Computed values

## the reaction CH3F* → CH3* + F* on Si-terminated NbSi2(10-12)
harmonic transition-state theory on rev-vdW-DF2 results
remark: this method missed its lab check on barriers; a structure isn't fully relaxed
log10 of the forward rate constant in s⁻¹ (200 °C): 5.9
log10 of the forward rate constant in s⁻¹ (300 °C): 7.2
log10 of the forward rate constant in s⁻¹ (400 °C): 8.2
log10 of the backward rate constant in s⁻¹ (300 °C, per site at unit coverages): -11.3
log10 of the reaction probability per collision from the gas (300 °C): -5.9

## Lu2Zn17 (R-3m, No. 166), r2SCAN-relaxed structure
r²SCAN + Boltzmann transport with a constant relaxation time results
remark: this method missed its lab check on Hall coefficients for a constant mean free path; the mean Hall coefficient's sign depends on the scattering that is assumed
ordinary weak-field Hall coefficient at 295 K (negative if electron-like) (field along a): -0.805 ×10⁻¹⁰ m³/C
ordinary weak-field Hall coefficient at 295 K (negative if electron-like) (field along c): 0.423 ×10⁻¹⁰ m³/C
ordinary weak-field Hall coefficient at 295 K (negative if electron-like) (averaged over directions): -0.396 ×10⁻¹⁰ m³/C

## low-density a-InGaZnO4 model with ρ = 5.53 g·cm⁻³, Zn atom (bonded to 4 O; 3.81 Å from the defect) at an O vacancy holding one H (charge -1; as H on metal; the missing O was bonded to 1 In and 2 Ga; nearest metals Ga at 1.6 Å, In at 2.3 Å, Ga at 2.6 Å, Zn at 3.5 Å and Ga at 3.5 Å)
HSE06 on r²SCAN geometries results
remark: such values missed their lab check; a learned potential made the glass; metals trap two of the electrons, and in HSE06 such forms are almost never as stable as charge +1; includes a lasting rearrangement of the glass
quadrupole coupling C_Q of ⁶⁷Zn: 39.7 MHz

## bare W(110), reaction Mo(NtBu)2(NMe2)2 → Mo(NtBu)(NMe2)2* + NtBu* (Mo(NtBu)2(NMe2)2 = bis(tert-butylimido)bis(dimethylamido)molybdenum) at a full inhibitor layer of 3-hexyne (bound by hexyne → C6H9* + ½ H2; 3.4 per nm²), less one molecule per cell,, 1.48 nm² cell, gas at 10 Pa
transition-state theory on optB88-vdW//r²SCAN+rVV10 results
remark: not checked against measurements; from a constrained structure, not a true saddle; with estimated vibrations
log10 of the rate constant of the reaction from the adsorbed state in s⁻¹ (250 °C): -37.3

## elementary step B2* → 2 B* on RhAl(110) with mixed Al/Rh termination
optB88-vdW//rev-vdW-DF2 results
remark: not checked against measurements
reaction energy (each species adsorbed separately): -0.41 eV

## reaction Mo(N(CH3)2)* + H* → Mo* + HN(CH3)2* on Mo/N-terminated β-Mo2N(001)
harmonic transition-state theory on r²SCAN+rVV10//rev-vdW-DF2 results
remark: the same calculation in rev-vdW-DF2 missed its lab check on barriers; the saddle is only one stage's, and another may be higher; DFT didn't follow the whole path
log10 of the forward rate constant in s⁻¹ (200 °C, per site at unit coverages): -2.0
log10 of the forward rate constant in s⁻¹ (300 °C, per site at unit coverages): 0.8
log10 of the forward rate constant in s⁻¹ (400 °C, per site at unit coverages): 2.8
log10 of the backward rate constant in s⁻¹ (300 °C, per site at unit coverages): 8.1

## the aqueous cleavage of the Ga-N bond of GaCl2(H2O)-NH2 (a cluster model of GaN) by HCl, 3 further explicit waters, etchant at 1 mol/L, its parts already together, a path on which the metal first binds the new group
LC-ωPBE-D3(BJ)/SMD//B3LYP-D4 results
remark: this method missed its lab check; includes the metal's uptake of water; the metal may hold too few waters
Gibbs energy of the reactant complex relative to the separated reactants (25 °C): -7.6 kJ/mol
Gibbs energy of the first transition state relative to the separated reactants (Ga-Cl forms, 25 °C): 20.6 kJ/mol
Gibbs energy of the intermediate relative to the separated reactants (with the bond whole and a new group other than water on the metal, 25 °C): -13.0 kJ/mol
Gibbs energy of the second transition state relative to the separated reactants (Ga-N breaks and H transfer, 25 °C): 41.3 kJ/mol
Gibbs energy of the product complex relative to the separated reactants (25 °C): -29.3 kJ/mol

## the gas-phase dissociative ionization e⁻ + MoMeCl3 → MoCl3 + CH3⁺ + 2 e⁻
PBE0-D3(BJ)//ωB97X-D3(BJ) results
remark: not checked against measurements
thermochemical threshold energy at 0 K: 12.25 eV

## amorphous Al2O3 film surface with an areal OH density of 7.2/nm², reaction O-H* + MoOCl4 → O-MoOCl3* + HCl at a full inhibitor layer of ethanol (bound by EtOH + OH* → C2H5O* + H2O; 5.4 per nm²), less one molecule per cell,, in-plane cell area 1.11 nm²
r²SCAN+rVV10 results
remark: not checked against measurements; one patch of a glass that a learned potential made; the slab has a lower form
reaction energy (from the separated reactants to the adsorbed products): 0.31 eV
reaction energy (from the separated reactants to the separated products): -0.20 eV

## bare Cu(111), reaction [C6H5S]* + RuO4 → [C6H5S]ORuO3* at a full inhibitor layer of benzenethiol (bound by PhSH → C6H5S* + ½ H2; 5.4 per nm²), less one molecule per cell,, 1.48 nm² cell, gas at 10 Pa
transition-state theory on optB88-vdW//r²SCAN+rVV10 results
remark: not checked against measurements; from a constrained structure, not a true saddle; the adsorbed precursor is ionized, so this holds only at about one per cell; the rate leaves out the wait in a deeper state, so may be far too fast; the top may be a constrained point on the way into the layer; with estimated vibrations
log10 of the rate constant of the reaction from the adsorbed state in s⁻¹ (250 °C): 3.2

## atomic O adsorbed on α-cristobalite SiO2(101) with 4.9 single silanols per nm², coverage 0.61 per nm²
RPA@PBEsol//r²SCAN+rVV10 results
remark: not checked against measurements; at best metastable, as a reacted form is lower in r2SCAN+rVV10; a bond of the surface opens
adsorption energy (negative if bound): -0.84 eV

## reaction Rh(CH2CHCHCH2)(Cp)* + O* → Rh(cyclo[CCHCHCHCH])(CH2CHCHCH2)* + OH* on Rh(211)
harmonic transition-state theory on RPBE//rev-vdW-DF2 results
remark: DFT didn't follow the whole path
log10 of the forward rate constant in s⁻¹ (200 °C, per site at unit coverages): -4.3
log10 of the forward rate constant in s⁻¹ (300 °C, per site at unit coverages): -1.2
log10 of the forward rate constant in s⁻¹ (400 °C, per site at unit coverages): 0.9
log10 of the backward rate constant in s⁻¹ (300 °C, per site at unit coverages): -11.1